First-principles data

| Formula | Space group | Case | Method | Remark | Result |
|---|---|---|---|---|---|
| monoclinic HfO2 | - | As-for-O substitution (As_O), on the O site with 4 Hf neighbours at a mean 2.20 Å, net spin 0 μB at charge +5 and 1 μB at charge +4, in a metastable form at charge +5 | DD-r2SCAN | it has rearranged away from the named sites; one charge is never the lowest (negative U); an unsure charge correction; such values missed their lab check | relaxation energy in charge state +5, from the equilibrium geometry of charge state +4 1.66 eV; S (q = +5, from the q = +4 geometry) 58; effective phonon energy at charge +5, +5/+4 configuration coordinate 25 meV; relaxation energy in charge state +4, from the equilibrium geometry of charge state +5 2.96 eV; S (q = +4, from the q = +5 geometry) 120; effective phonon energy at charge +4, +5/+4 configuration coordinate 23 meV |
| β-Si3N4 | P63/m | N on Si's site, net spin 1 μB at charge 0 and 0 μB at charge -1, in a metastable form at charge 0 | DD-r2SCAN | such values missed their lab check | relaxation energy in charge state 0, from the equilibrium geometry of charge state -1 0.92 eV; S (q = 0, from the q = -1 geometry) 11; effective phonon energy at charge 0, 0/-1 configuration coordinate 76 meV; relaxation energy in charge state -1, from the equilibrium geometry of charge state 0 0.98 eV; S (q = -1, from the q = 0 geometry) 11; effective phonon energy at charge -1, 0/-1 configuration coordinate 85 meV |
| Si-I | - | Be interstitial (Be_i), net spin 1 μB at charge +1 and 0 μB at charge 0, in a metastable form at charge 0 | DD-r2SCAN | such values missed their lab check | relaxation energy in charge state +1, from the equilibrium geometry of charge state 0 0.05 eV; S (q = +1, from the q = 0 geometry) 1.8; effective phonon energy at charge +1, +1/0 configuration coordinate 26 meV; relaxation energy in charge state 0, from the equilibrium geometry of charge state +1 0.04 eV; S (q = 0, from the q = +1 geometry) 1.7; effective phonon energy at charge 0, +1/0 configuration coordinate 24 meV |
| monoclinic ZrO2 | P21/c | Te on O's site, on the O site with 4 Zr neighbours at a mean 2.21 Å, net spin 1 μB at charge +5 and 0 μB at charge +4, in a metastable form at charge +4 | HISS | it has rearranged away from the named sites; one charge is never the lowest (negative U); an unsure charge correction; such values missed their lab check | relaxation energy in charge state +5, from the equilibrium geometry of charge state +4 0.99 eV; S (q = +5, from the q = +4 geometry) 30; effective phonon energy at charge +5, +5/+4 configuration coordinate 27 meV; relaxation energy in charge state +4, from the equilibrium geometry of charge state +5 1.01 eV; S (q = +4, from the q = +5 geometry) 32; effective phonon energy at charge +4, +5/+4 configuration coordinate 26 meV |
| alpha-Al2O3 | - | Rh-for-Al substitution (Rh_Al), net spin 2 μB at charge +2 and 1 μB at charge +1 | DD-r2SCAN | such values missed their lab check | relaxation energy in charge state +2, from the equilibrium geometry of charge state +1 0.99 eV; S (q = +2, from the q = +1 geometry) 13; effective phonon energy at charge +2, +2/+1 configuration coordinate 67 meV; relaxation energy in charge state +1, from the equilibrium geometry of charge state +2 1.07 eV; S (q = +1, from the q = +2 geometry) 14; effective phonon energy at charge +1, +2/+1 configuration coordinate 67 meV |
| Ga1 In1 O4 Zn1 | #10 | complex formed by a Mg-for-Zn substitution and an O vacancy (Mg_Zn–V_O), with its cations ordered, on the O site with 3 In + 1 Zn neighbours at a mean 2.12 Å, net spin 0 μB at charge +2 and 1 μB at charge +1 | r²SCAN | one charge is never the lowest (negative U); the pair isn't bound at some charges; from an extrapolated curve; such values missed their lab check | relaxation energy in charge state +1, from the equilibrium geometry of charge state +2 0.77 eV; S (q = +1, from the q = +2 geometry) 45 |
| low quartz (SiO2) | - | O self-interstitial (O_i), net spin 0 μB at charge 0 and 1 μB at charge -1 | DD-r2SCAN | a lower electronic state was found; from an extrapolated curve; such values missed their lab check | relaxation energy in charge state -1, from the equilibrium geometry of charge state 0 6.15 eV |
| alpha-GaN | - | Ag interstitial (Ag_i), net spin 1 μB at charge +2 and 0 μB at charge +1 | HISS | such values missed their lab check | relaxation energy in charge state +2, from the equilibrium geometry of charge state +1 0.56 eV; S (q = +2, from the q = +1 geometry) 16; effective phonon energy at charge +2, +2/+1 configuration coordinate 29 meV; relaxation energy in charge state +1, from the equilibrium geometry of charge state +2 0.60 eV; S (q = +1, from the q = +2 geometry) 16; effective phonon energy at charge +1, +2/+1 configuration coordinate 31 meV |